As2Ba2CaCd2MgP2 [#8]; DFT-r2SCAN; density 4.882 g cm⁻³; mean nearest-neighbour distance 2.801 angstrom; a 17.70 angstrom; cell length b 4.330 angstrom; cell length c 6.886 angstrom; conventional unit-cell parameter β 90.74 deg
Al3GaGe4Se4 [Pm]; r²SCAN+D3(BJ); density 4.343 g cm⁻³; mean nearest-neighbour distance 2.431 angstrom; a 6.678 angstrom; cell length b 3.861 angstrom; cell length c 11.44 angstrom; conventional unit-cell parameter β 101.2 deg
Mg2Hg2SeTe3 [Pm]; DFT-r2SCAN; density 5.760 g cm⁻³; mean nearest-neighbour distance 2.720 angstrom; a 7.420 angstrom; cell length b 4.538 angstrom; cell length c 7.805 angstrom; conventional unit-cell parameter β 90.14 deg
Br3ClLi8O2 [#38]; DFT-HSE06; density 2.946 g cm⁻³; mean nearest-neighbour distance 2.141 angstrom; a 5.481 angstrom; cell length b 5.480 angstrom; cell length c 13.61 angstrom; average bond length from Br to its 9 closest atoms 2.812 angstrom